compound, space group, functional, linear dichroism of the F K edge [Mb], depth of the F K edge's first peak under the conduction band by the Bethe-Salpeter equation [eV]
rhombohedral YOF, R-3m, BSE on r²SCAN, 0.97, 0.8
OF2, Aea2, BSE on r²SCAN, 4.61, 8.6
NF3 (nitrogen trifluoride), #160, BSE on r²SCAN, 3.19, 8.8
HOF, #19, BSE on r²SCAN, 14.17, 7.7
HF (hydrogen fluoride), #36, BSE on r²SCAN, 3.71, 3.4
alpha-krypton difluoride, #139, BSE on r²SCAN, 9.91, 5.5